First-principles data

[r²SCAN] Rh3ZnAl2 (P-3m1): modulus of elasticity in shear = 112 GPa, tensile modulus = 285 GPa
[r²SCAN+rVV10] Ge2Se3 (P2_1/c): ρ = 4.81 g/cc, energy relative to competing phases = 115 meV atom⁻¹, cohesive energy (E_coh) = 3.41 eV atom⁻¹
[RPA, on RPBE's structures] Zr4BN3 (Pm-3m), (100) surface, sites: 1: E_ads(H) from the RPA = -0.31 eV
[r²SCAN, with faces that PET-OMat relaxed and DFT didn't] Li3Rh2In3 (R3m): E_form (5 nm NP, MLFF-only slab relaxation) = -0.358 eV atom⁻¹
[r²SCAN+rVV10] Cu3AsTe4 (I-42m), interstitial H: binding energy E_b of one inserted H atom = -0.74 eV, volume occupied by a single inserted H atom = 3.7 Å³, ΔM_tot of the cell on adding one H atom = 0.00 Bohr magnetons
[r²SCAN] (100)-oriented Pd5Sn2 surface (Pnma): work function Φ = 4.45 eV
[r²SCAN+rVV10] GeAs2Se4 (R-3m): volume per atom = 22.7 Å^3/atom
[r²SCAN] (311)-oriented Heusler Ni2TiIn surface, nonmagnetic calculation: work function Φ = 4.11 eV